First-principles data

Compound; Space group; Theory; Electric field gradient Vzz at I [×10²¹ V/m²]; (Vxx − Vyy)/Vzz at the I site; I quadrupolar coupling magnitude [MHz]; Highest I NQR frequency [MHz]
CsCaAsI6; P312, #149; r2SCAN+rVV10; 45.2; 0.35; 751; 220